formula, space group, functional, frequency of the lowest Γ-point optical mode (negative values denote imaginary frequencies) [cm⁻¹]
B5P4Sb, Imm2, GFN1-xTB (tight binding), 120.2